crystal & space group & case & method & remark & result \\
\hline
amorphous indium gallium oxide with an atomic In:Ga ratio of 1:1 & - & defect-free & r2SCAN ΔSCF & such values missed their lab check; a learned potential made the glass & change in the mean binding-energy difference O 1s less Ga 2p (relative to crystalline β-Ga2O3, mean over 4 quenched samples) -0.29 eV; change in the mean binding-energy difference O 1s less Ga 2p (relative to crystalline β-Ga2O3, lowest of 4 quenched samples) -0.37 eV; change in the mean binding-energy difference O 1s less Ga 2p (relative to crystalline β-Ga2O3, highest of 4 quenched samples) -0.18 eV; scatter (1σ) of the change in the mean binding-energy difference O 1s less Ga 2p (over 4 quenched samples) 0.09 eV; change in the mean binding-energy difference O 1s less In 3d (relative to crystalline In2O3, mean over 4 quenched samples) 0.05 eV; change in the mean binding-energy difference O 1s less In 3d (relative to crystalline In2O3, lowest of 4 quenched samples) 0.01 eV \\
reaction of WOF$_{4}$ with CH$_{3}$OH to form WO(CH$_{3}$O)F$_{3}$ and HF in the gas phase & - & - & CCSD(T)//ωB97X-D3(BJ) & the same calculation in ωB97M-V missed its lab check on activation energies; the saddle lies below the separated products; its basis overbinds saddles with such heavy atoms, so the barrier is probably too low & activation enthalpy at 298 K (from separated reactants, singlet path) -8.4 kJ/mol \\
an isolated pair of neutral Ca and Sn atoms & - & lowest electronic state found, head-on collision, by centre-of-mass energy & scalar-relativistic PBE0 & not checked against measurements & distance of closest approach (at 1000 eV) 0.602 Å; distance of closest approach (at 3000 eV) 0.4103 Å \\
0.5 ML O(3-fold hollow)/Mo(110)-(2×1) & - & surface Mo atom (bonded to O and 10 Mo, and to O and C of the adsorbate; 1.2 Å below the adsorbate-free surface's top heavy atom; one of 2 alike) beside intact adsorbed CoCp(CO)2, coverage = 0.89/nm2 & r2SCAN ΔSCF on r2SCAN+rVV10 geometries & its lab check passed, but had no case like this & core-level Mo 3d5/2 binding energy (from the Fermi level, calibrated to one measured line) 228.19 eV; core-level Mo 3d5/2 binding-energy shift (relative to the substrate's own line) 0.29 eV; initial-state part of the Mo 3d5/2 shift (relative to the substrate's own line) 0.38 eV; final-state (screening) part of the Mo 3d5/2 shift (relative to the substrate's own line) -0.09 eV \\
Hf$_{0.5}$Zr$_{0.5}$O$_{2}$ in the polar orthorhombic Pca2_1 structure with Al replacing 6.25% and Gd replacing 6.25% of the cations, charge-balanced by vacancies on 3.12% of the O sites & - & 0 GPa, Hf$_{14}$Zr$_{14}$Al$_{2}$Gd$_{2}$O$_{62}$ quasirandom supercell, single configuration & r2SCAN+rVV10 & not checked against measurements; uncertain, as one strain is very soft & Hill bulk modulus 204 GPa; Hill shear modulus 78 GPa \\
amorphous In-Ga-Zn oxide (In:Ga:Zn = 2:2:1) & - & O atom (bonded to 3 In and 1 Ga; 3.91 Å from the defect) at interstitial H (charge +1; as a hydroxyl; nearest metals Ga at 2.4 Å, In at 2.6 Å, In at 2.7 Å, In at 3.0 Å and Ga at 3.3 Å) & LAK on r2SCAN geometries & such values missed their lab check; a learned potential made the glass; includes a lasting rearrangement of the glass & quadrupole coupling C_Q of ¹⁷O 1.91 MHz \\
hydroxylated monoclinic HfO$_{2}$($\bar{1}$11) surface (2.3 terminal OH/nm², 2.3 bridging OH/nm²) & - & surface Hf atom (bonded to 6 O, and to F of the adsorbate; 1.7 Å below the adsorbate-free surface's top heavy atom; one of 2 alike) beside reacted ClF3 (split into ClF2 (on Hf) and F (on Hf)), coverage = 0.76/nm2 & HSE06 ΔSCF on r2SCAN+rVV10 geometries & its lab check passed, but had no case like this; other products may be lower; less sure for a transition metal in a compound & core-level Hf 4f7/2 binding-energy shift (relative to the substrate's own line) 0.18 eV \\
Mo_4 cluster adsorbed on a freestanding MoS$_{2}$ monolayer with a top-side S vacancy concentration of 1/16 & - & lowest-energy structure found, unreacted with the surface & r2SCAN+rVV10 & this method missed its lab check; each separated part has a vacancy of its own; rests on an intact structure that is metastable against reacting with the surface & binding energy per atom against isolated adatoms (positive if bound) -0.06 eV; energy to detach one atom as an isolated adatom 0.35 eV; energy to split into adsorbed clusters of 2 and 2 atoms -0.05 eV \\
gaseous GaF2Br⁻ & - & doublet, anion of: bromodifluorogallium & ωB97X-D3(BJ) & - & Ga-F distance (center to ligand) 1.819 Å; Ga-Br distance 2.427 Å; Br-Ga-F angle 107 degrees; F-Ga-F angle 106 degrees \\
aqueous Si(OH)-Si across the dimer of a nine-atom cage cut from Si(100) and capped with H & - & before any attack on the bond shown by the dash & ωB97M-V/SMD//B3LYP-D4 & - & Si-Si Wiberg bond order (bond to the leaving group) 0.92; intrinsic atomic orbital charge on the central Si 0.56 e; intrinsic atomic orbital charge on the leaving Si -0.01 e; HOMO energy -8.771 eV; LUMO energy (may be a diffuse state) 0.024 eV \\
methylated amorphous SiO$_{2}$ as a model for SiOCH, with 2.8 Si–CH$_{3}$ nm⁻² and 1.4 OH nm⁻² & - & reaction O-H* + Ru(EtCp)(NC4H4) → O-Ru(EtCp)* + pyrrole (Ru(EtCp)(NC4H4) = (ethylcyclopentadienyl)(pyrrolyl)ruthenium) at a full inhibitor layer of bis(dimethylamino)dimethylsilane (bound by SiMe2(NMe2)2 + H* → SiC4H12N* + C2H7N; 0.7 per nm²), slab cell with a surface area of 1.45 nm² & rev-vdW-DF2//r2SCAN+rVV10 & not checked against measurements; one patch of a glass that a learned potential made; the slab may have a lower form & reaction energy (from the separated reactants to the adsorbed products) 0.55 eV; reaction energy (from the separated reactants to the separated products) 1.34 eV \\
gas-phase dissociative electron attachment e⁻ + PH2Me → PHMe⁻ + H & - & - & CCSD(T)//ωB97X-D3(BJ) & not checked against measurements & thermochemical threshold energy at 0 K 2.54 eV \\
ceria (ceric oxide) & Fm$\bar{3}$m & $\mathrm{N_{O}}$ center & DD-RSH-CAM & this charge state isn't settled & distance from the N atom to its nearest neighbour, O (charge +5) 1.24 Å; displacement of the N atom from the lattice site (charge +5) 2.36 Å; distance from the N atom to its nearest neighbour, O (charge +4) 1.34 Å; displacement of the N atom from the lattice site (charge +4) 2.42 Å; distance from the N atom to its nearest neighbour, O (charge +3) 1.24 Å; displacement of the N atom from the lattice site (charge +3) 0.27 Å \\
[SrCl(OH)(H$_{2}$O)$_{5}$] dissolved in water & - & distorted pentagonal bipyramidal, singlet & B3LYP-D4/C-PCM with no outer waters & - & highest harmonic wavenumber 3847 cm-1 \\
the gas-phase reaction BH2OH → BHO + H2 & - & - & PBE0-D3(BJ) & the same calculation in ωB97M-V missed its lab check on main-group barriers & activation enthalpy at 298 K (one step) 225.2 kJ/mol; activation entropy at 298 K and 1 bar (one step) 0 J/(mol K) \\
aqueous reaction of water with the SiO$_{2}$ model cluster Si(OH)$_{3}$-OSi(OH)$_{3}$ that breaks the Si–O bond & - & 2 additional explicit water molecules, pure water, associative mechanism & LC-ωPBE-D3(BJ)/SMD//B3LYP-D4 & this method missed its lab check; in ωB97M-V/SMD it lies below a neighboring minimum, so is no barrier from that side & Gibbs energy of the first transition state relative to the separated reactants (Si-O forms, 25 °C) 59.6 kJ/mol; Gibbs energy of the second transition state relative to the separated reactants (H transfer, 25 °C) 81.5 kJ/mol \\
dissociation of TiHF$_{3}$ into TiF$_{3}$ and H in the gas phase & - & - & PBE0-D3(BJ)//ωB97X-D3(BJ) & not checked against measurements & bond dissociation energy at 0 K 2.26 eV \\
one Ni atom on free-standing monolayer 1H-MoSe2 with one Mo vacancy & - & - & rev-vdW-DF2 on r2SCAN+rVV10 geometries & not checked against measurements; leaving the opening costs more & barrier to pass through the sheet from where it lands 0.16 eV \\
low-density non-crystalline InGaZnO$_{4}$ (mass density 5.24 g/cm³) & - & O atom (bonded to 2 In and 2 Zn; 3.32 Å from the defect) at an O vacancy (charge +2; the missing O was bonded to 2 In and 2 Zn; nearest metals Zn at 2.3 Å, In at 2.5 Å, Zn at 3.1 Å, Ga at 3.3 Å and In at 3.3 Å) & LAK on r2SCAN geometries & such values missed their lab check; a learned potential made the glass & quadrupole coupling C_Q of ¹⁷O 2.79 MHz \\
hydrogenated amorphous carbon (a-C:H) with 36% H (modelled as C96H54) & - & one Ar atom, at one cell's bottleneck, in a ring of 21 C atoms, centred 1.32 Å from the nearest atom of the undisturbed glass, closest contact Ar to H 2.17 Å & r2SCAN+rVV10 & not checked against measurements; the glass is a bond-switching model & barrier to permeation (highest point of the easiest path through the glass, relative to the free gas) 1.72 eV; barrier to diffusion (highest point of the easiest path through the glass, relative to the lowest site) 2.05 eV; zero-point correction to the barrier to permeation 0.03 eV \\
reaction Al(C$_{2}$H$_{5}$)$_{3}$* + TaF$_{5}$* → Al(C$_{2}$H$_{5}$)$_{3}$F* + TaF$_{4}$* on the Al-terminated Al$_{3}$Ta(110) surface & - & - & RPBE//rev-vdW-DF2 & this method puts whole depositions too far uphill & reaction energy (each species adsorbed separately) -0.70 eV \\
wurtzite-type ZnO with lithium substituted on 16.7% and scandium on 16.7% of the cation sites & - & zero stress, single Zn$_{32}$Li$_{8}$Sc$_{8}$O$_{48}$ SQS, monodomain state & r2SCAN+rVV10 & - & clamped-ion piezoelectric constant e33 -0.46 C/m²; internal-strain part of the piezoelectric constant e33 2.75 C/m²; clamped-ion elastic constant C33 266 GPa \\
aqueous cleavage of the Si-N bond of Si(NHSiH3)3-NH2 (a cluster model of silicon nitride) by NH2OH (by its O) & - & with 3 extra explicit water molecules and 1 M etchant, via an associative route & r2SCAN-D4/SMD//B3LYP-D4 & this method missed its lab check; ωB97M-V's Si-N barriers are far below those from measured etch rates & Gibbs energy barrier at 25 °C (largest rise from the reactants or any minimum reached first) 60.6 kJ/mol; log10 of the Eyring rate per bond in s⁻¹ (25 °C, 1 mol/L of etchant) 2.2 \\
SrTiO$_{3}$ (perovskite, 4 f.u. cell, 1 Hf in place of Ti) & - & biaxially strained (111) film, ε = 0%, space group P1 & r2SCAN+rVV10 & not checked against measurements; for one orientation of the dopants & share of O in the valence band edge 0.98; share of Ti in the conduction band edge 0.93; share of O in the conduction band edge 0.05 \\
bare (100) face of copper & - & HfCl4 adsorbed, slab cell with a surface area of 1.01 nm² & transition-state theory on r2SCAN+rVV10 & - & Arrhenius activation energy of molecular desorption (250 °C) 1.60 eV; log10 of the prefactor of molecular desorption in s⁻¹ (250 °C) 17.0; log10 of the rate constant of molecular desorption in s⁻¹ (150 °C) -2.1; log10 of the rate constant of molecular desorption in s⁻¹ (250 °C) 1.6; log10 of the rate constant of molecular desorption in s⁻¹ (350 °C) 4.1; log10 of the rate constant of molecular desorption in s⁻¹ (450 °C) 5.8 \\
gas-phase reaction BH3 + H2O → BH2(OH) + H2 & - & - & transition-state theory on ωB97M(2)//PBE0-D3(BJ) & not checked against measurements; the barrier from the reactants' complex may be much higher & log10 of the rate per molecule in s⁻¹ under 100 Pa of the co-reactant (200 °C) -1.2; log10 of the rate per molecule in s⁻¹ under 100 Pa of the co-reactant (300 °C) -0.4; log10 of the rate per molecule in s⁻¹ under 100 Pa of the co-reactant (400 °C) 0.2 \\
gas-phase dissociation Hf(tBu)Cl3⁺ → HfCl3 + tBu⁺ & - & - & ωB97M-V//ωB97X-D3(BJ) & not checked against measurements & dissociation energy at 0 K 1.40 eV \\
palladium monosilicide & Pnma & 0.2 atomic percent excess palladium & PBEsol + transition-state theory with r2SCAN vibrations & the same calculation in r2SCAN missed its lab check on diffusion in compounds; a lower path may exist & Arrhenius activation energy at 300 °C of the net-transport (not tracer) diffusivity of Si (along b) 1.00 eV; log10 of the net-transport (not tracer) diffusivity of Si in cm²/s at 100 °C (along b) -17.8; log10 of the net-transport (not tracer) diffusivity of Si in cm²/s at 300 °C (along b) -13.1; log10 of the net-transport (not tracer) diffusivity of Si in cm²/s at 400 °C (along b) -11.8 \\
amorphous Al2O3 with 7.2 OH per nm² & - & reaction [C6H5S]* + Mo(CO)6 → [C6H5S]Mo(CO)5* + CO at a full inhibitor layer of benzenethiol (bound by PhSH + OH* → C6H5S* + H2O; 2.7 per nm²), 1.11 nm² cell & optB88-vdW//r2SCAN+rVV10 & not checked against measurements; from a constrained structure, not a true saddle; one patch of a glass that a learned potential made; the slab has a lower form & transition-state energy (relative to the separated reactants) 0.23 eV; activation barrier (from the adsorbed state) 1.30 eV \\
a-InGaZnO (In:Ga:Zn = 2:1:2) with one O atom replaced by N & - & in place of an O atom that had two Ga neighbors at 1.82 and 1.85 Å and one Zn neighbor at 1.98 Å & DD-PBE0 & a learned potential made the glass; not checked against measurements, and a related check on crystals missed; a single hole may be bound too weakly; one site in one model & transition level below conduction band (+1/0) 1.04 eV; transition level below conduction band (0/-1) 0.98 eV; transition level above valence band (+1/0) 2.05 eV; transition level above valence band (0/-1) 2.12 eV \\
AlAs$_{4}$In$_{3}$ & P$\bar{4}$3m & $\mathrm{Mo_{In}}$ center, chemically ordered alloy & DD-RSH-CAM & - & distance from the Mo atom to its nearest neighbour, As (charge 0) 2.53 Å; displacement of the Mo atom from the lattice site (charge 0) 0.05 Å \\
gaseous LaCl2Br & - & name: bromodichlorolanthanum & r2SCAN-D4//ωB97X-D3(BJ) & - & vertical ionization energy 10.05 eV \\